When ordered ZnSn0.5Ge0.5P2 (space group #82) (+3.6% shear strain between [100] and [001]) is calculated with HSE06 hybrid DFT, the calculated energy band gap is 1.65 eV. We ran HSE06 hybrid DFT on LuVSe4 (space group #88) and found that its formation energy from the elements is -0.98 eV per atom. When PtCu (space group #129) is calculated with HSE06 hybrid DFT (remark: doubtful: it includes the strain energy of another functional's geometry), the formation energy from the elements is -0.15 eV per atom. We ran vdW-DF2 on Cd4MnSe2Te3 (space group #44) (remark: not the ground state) and found that its max. atomic spin moment ms is 4.190 μB. When KNaCdSn (space group #216) is calculated with r2SCAN meta-GGA, the mean atomic volume is 27.0 Å³/atom. We ran HSE06 hybrid DFT on CaAuAg (space group #44) and found that its mean atomic volume is 23.3 Å³/atom. We ran DFT (PBEsol) on PtAu2 (space group C2/m) (-2.4% uniaxial strain along [100]) and found that its min. optical phonon freq. at Γ (imag. as negative) is 77.03 cm^-1. We ran HISS on Cs2NaCdF6 (space group Fm-3m) and found that its mean atomic volume is 18.0 Å³/atom. When LaZnSn2 (space group #129) (on the lattice of YZnSn2) is calculated with SevenNet-0 (machine-learned potential), the min. optical phonon freq. at Γ (imag. as negative) is 31.76 cm^-1. When TiCr2SiC4 (space group #156) is calculated with BEEF-vdW, the formation energy from the elements is 0.16 eV per atom. When ordered NaIn0.5Al0.5Se1.5S0.5 (space group #1) is calculated with HSE06 hybrid DFT, the calculated energy band gap is 3.12 eV. We ran r2SCAN meta-GGA on Mg2PtPd (space group #123) and found that its lattice parameter a is 3.008 Å, its unit-cell edge length c is 6.854 Å, its D_calc is 9.373 g/cc and its average nearest-neighbor distance is 2.728 Å.